Simulation summary

r2SCAN+rVV10 run on bare TiN(100), bis(ethylbenzene)molybdenum adsorbed on a full inhibitor layer of trimethoxy(propyl)silane (bound by Si(nPr)(OMe)3 → SiC5H13O2* + CH3O*; 1.7 per nm²), 1.78 nm² cell finished: minimum H(molecule)–O(inhibitor) distance = 2.25 angstrom, Mo height of the precursor above the pristine layer's top heavy atom = 1.3 angstrom, net QTAIM (Bader) charge of the adsorbed species = 0.00 e
rev-vdW-DF2 run on Ru(dmpd)2 adsorbed on Ru(0001) precovered with 3.8 NH per nm², 1.59 nm² cell, dmpd: 2,4-dimethylpentadienyl (remark: this method missed its lab check on clean surfaces) finished: adsorption energy E_ads (negative = bound) = -0.42 eV, E_ads − E_ads(clean surface), positive if weaker = 0.70 eV
RPBE ΔSCF on r2SCAN+rVV10 geometries run on pristine Ir(111), Al atom (in AlCl2; bonded to 2 Cl, and to 3 Ir of the surface) of the adsorbed product of the step AlCl3 → AlCl2* + Cl*, θ = 0.98 nm⁻² (remark: its lab check passed, but had no case like this; its calibration, in a metal, may not carry over; the product may have lower forms) finished: aluminum 2p3/2 electron binding energy below the Fermi level after calibration against a single experimental peak = 73.06 eV
LAK with a full core hole on r2SCAN geometries run on low-density a-InGaZnO4 (ρ = 4.75 g/cm³), O atom (of a hydroxyl; neighbours Zn at 1.96 Å (which has 4 O), Zn at 2.02 Å (4 O), In at 2.52 Å (5 O); H at 0.963 Å; 0.96 Å from the defect) at interstitial H (charge +1; as a hydroxyl; nearest metals Zn at 2.6 Å, Zn at 2.6 Å and In at 3.1 Å), 1 eV broadening, energies calibrated against the measured ZnO peak (remark: not checked against measurements; a learned potential made the glass) finished: O K-edge peak absorption cross section (single peak) = 1.81 Mb
rev-vdW-DF2 run on MoF5 adsorbed on Si-terminated tetragonal MoSi2(112) precovered with 16.9 Si per nm², 1.24 nm² cell (remark: the surface itself rearranges; the layer rearranges into a lower form than its reference; an adsorbed state may be short-lived; a ligand has nearly left the adsorbed molecule; the layer has a lower arrangement that the search missed) finished: Bader charge on the adsorbate (net) = -1.14 e, ΔWF on adsorption = 0.92 eV, top harmonic vibrational frequency of the adsorbed species = 630 cm⁻¹
HSE06 on r2SCAN geometries run on non-crystalline In-Zn oxide of metal composition In:Zn = 1:1, O atom (bonded to 2 In and 2 Zn; 3.74 Å from the defect) at an O vacancy (charge +2; the missing O was bonded to 4 In; nearest metals In at 1.8 Å, In at 2.3 Å, In at 2.7 Å, In at 2.7 Å and In at 3.4 Å) (remark: such values missed their lab check; a learned potential made the glass; the structure isn't a minimum in HSE06; includes a lasting rearrangement of the glass; the sign means little, as η is near 1) finished: ¹⁷O quadrupole coupling constant (C_Q) = 4.04 MHz
rev-vdW-DF2 run on single Al adatom supported on a WSe2 monolayer sheet, prior to any reaction with the substrate (remark: the same calculation in r2SCAN+rVV10 missed its lab check) finished: binding energy relative to the free atom (positive = bound) = 1.07 eV
ωB97M-V//ωB97X-D3(BJ) run on gas-phase dissociation TaF4(OtBu)⁺ (rearranged) → TaF4 + OtBu⁺ (rearranged) (remark: not checked against measurements) finished: dissociation energy D_0 = 1.03 eV
r2SCAN+rVV10 run on V_O at the 180° (010) DW in polar o-phase HfO2 (Pca2_1), Pbca-like wall, tetragonal distortion reversed, polar layers in registry, charge state 0, defect at (0.25, 0.25, 0.25) in the nonpolar parent cell, 4-fold coordinated O site, one defect per 53 Å² of wall area (remark: not checked against measurements) finished: domain-wall binding energy of the defect (positive = bound) = 0.006 eV, abs(ΔE) between the two domains = 0.000 eV
r2SCAN on r2SCAN+rVV10 geometries run on (100)-oriented freestanding β-Ga2O3 (C2/m) film 3 cation layers thick, indexed with a = 12.2 Å, b = 3.0 Å, c = 5.8 Å, no adsorbates (remark: not checked against measurements) finished: surface formation energy (mean of both faces) = 0.93 J/m², energy relative to the bulk β (C2/m) phase = 342.9 meV per cation, magnitude of the vacuum-level offset between the two faces = 2.07 eV
transition-state theory on r2SCAN+rVV10 run on bare W(110) surface, reaction Mo(MeCp)(CO)2(NO) → O* + C8H7MoNO2* (Mo(MeCp)(CO)2(NO) = dicarbonyl(methylcyclopentadienyl)(nitrosyl)molybdenum) at a full inhibitor layer of (dimethylamino)trimethylsilane (bound by SiMe3(NMe2) → SiC5H14N* + ½ H2; 2.0 per nm²), less one molecule per cell,, 1.48 nm² supercell, gas pressure 10 Pa (remark: not checked against measurements; an upper limit; with estimated vibrations) finished: log10 of the reactive sticking coefficient at 250 °C = 0.0
r2SCAN molecular dynamics run on trisilicon tetranitride, recoiling N atom, β-Si3N4 lattice, site on a triad axis, 3-fold coordinated by Si, cell size 182 atoms, temperature 0 K, knock-on ca. 3° off a neighbour-to-site bond vector, aimed 58° off a bonded neighbour, inclined 92° to the c direction, N atom at a lateral offset of 1.2 Å and a forward distance of 2.5 Å, one event with 17.2 eV transferred to the struck atom finished: PE at 2.98 fs, referenced to the perfect lattice = 2.62 eV, PE at 3.78 fs, referenced to the perfect lattice = 3.67 eV, PE at 5.46 fs, referenced to the perfect lattice = 5.66 eV, PE at 8.29 fs, referenced to the perfect lattice = 7.74 eV, PE at 11.5 fs, referenced to the perfect lattice = 9.06 eV, PE at 17.7 fs, referenced to the perfect lattice = 10.66 eV
HSE06 on r2SCAN geometries run on Si(100)-(2×1):Cl with one Cl per dimer Si atom, one impact of a neutral 50 eV Ar atom, incident at 75° from the normal, on a line that passes 1.52 Å from Cl 1.9 Å above the top and 0.90 Å from Cl 1.9 Å above the top, slab at 0 K, at the moment of the greatest force on the projectile (remark: not checked against measurements; one trajectory, not a mean) finished: PE vs. resting slab + distant projectile = 5.98 eV
DLPNO-CCSD(T)/CBS//B3LYP-D4 plus ωB97M-V/SMD solvation with no outer waters and a literature proton hydration energy run on aqueous half-reaction [SnCl4(H2O)2] + 2 e⁻ ⇌ [SnCl4]²⁻ + 2 H2O (remark: the same calculation in ωB97M-V/SMD missed its lab check; the method's mean absolute error on like measurements is 0.29 V) finished: E° vs SHE = 0.11 V
optB88-vdW//r2SCAN+rVV10 run on amorphous SiO2 with a surface F density of 4.1 nm⁻², reaction RuO4 → RuO4* (with its Ru=O added across a bond of the surface's Si, which opens), 1.45 nm² supercell (remark: r2SCAN+rVV10 missed its lab check on barriers; a higher saddle may lie on the way; an unconfirmed saddle; one patch of a glass that a learned potential made; the slab has a lower form) finished: ΔE‡ (from the adsorbed state) = 1.08 eV, TS energy relative to separated reactants = 0.48 eV
RPBE run on Cu substituting for Al at the metastable form of the coincidence interface of Al-terminated θ-CuAl2(001) with N-terminated WC-type TaN(0001), interface area per antisite atom 1.08 nm², commensurate at 3:15 surface cells, 15° twist, TaN strains 0.1% / -3.7% (remark: not checked against measurements; an idealized interface, with no sites tried inside the TaN; the clean interface may be only metastable; a lower structure may exist) finished: E_seg at the most stable segregation site, relative to a substitutional site in bulk CuAl2 (negative if bound) = -0.70 eV